{"compound": "surface reaction BH3* → BH2* + H* over Ru(0001) at a Me-amd coverage of 3.1 per nm²", "system": "1.59 nm² cell, Me-amd: N,N'-dimethylacetamidinate", "method": "rev-vdW-DF2", "stretched B-H bond length in the TS geometry (bond breaking) [Å]": 2.09, "rigid-slab imaginary frequency at the first-order saddle point, given as a positive number [1/cm]": 326, "net Bader charge on the adsorbate in the activated complex [e]": -0.33, "ZPE correction to the forward barrier [eV]": -0.08}